DFT results

Q: What does PBEsol give for rhombohedral C$_{2}$MoV [#166]?
A: The calculated band gap is 0.00 eV.

Task: estimate the PBE result for monoclinic GeNi$_{2}$Si [#6].
Answer: mean atomic volume 12.6 Å³ per atom